formula & case & theory & remark & transition-state level, with the zero of energy at the separated reactants [eV] & surface reaction barrier starting from the adsorbed state [eV] & ΔE_rxn (separated reactants → adsorbed products) [eV] & ΔEr for non-interacting reactants going to non-interacting products [eV] \\
\hline
amorphous SiO₂ with 4.1 OH per 100 Å² of surface & reaction O-[C4H12NSi]* + Hf(NO3)4 → O-Hf(NO3)3* + [C4H12NSi]NO3 at a full inhibitor layer of bis(dimethylamino)dimethylsilane (bound by SiMe2(NMe2)2 + H* → SiC4H12N* + C2H7N; 2.1 per nm²), 1.45 nm² of surface per supercell & optB88-vdW//r²SCAN+rVV10 & not checked against measurements; one patch of a glass that a learned potential made; the slab has a lower form & 1.53 & 2.28 & -0.01 & 0.47 \\